DFT results

Q: What does PET-MAD-S 1.6 (machine-learned potential) give for Pb5S3Te2 (I4/mmm) (+0.75% biaxial strain in the (110) plane)?
A: The atomic volume is 30.6 Å³/atom.